Calculated properties

LAK predicts that Y2NiPdSi (space group Cm, #8) (remark: doubtful: it includes the strain energy of another functional's geometry) has an alloy formation enthalpy from the Immm parent compounds Y2Ni2Si and Y2Pd2Si of 0.137 meV per atom.